Compound, Space group, Theory, Result
zavaritskite (BiOF), P4/nmm, r²SCAN, high-frequency dielectric constant ε_∞ used in the polaron model 4.58
orthorhombic InO, Pbca, r²SCAN, high-frequency dielectric constant ε_∞ used in the polaron model 5.01; static dielectric constant used in the polaron calculation 10.3